Calculated properties

Compound, Space group, System, Theory, Remark, "V_rel (q = -2, EF = VBM) [Å^3]", "Relaxation volume at charge -2, Fermi level at the bottom of the conduction band [Å^3]"
monoclinic HfO2, #14, "tungsten-magnesium pair (W_Hf–Mg_Hf), in its lowest form at each charge", DD-r²SCAN, not checked against measurements, 0.7, -1.8